{"formula": "tetragonal ScHfZn2", "sg": "P4/mmm, no. 123", "xc": "DFT-r2SCAN", "product of resistivity and electron mean free path along the least favourable axis [×10⁻¹⁶ Ω m²]": 18.3}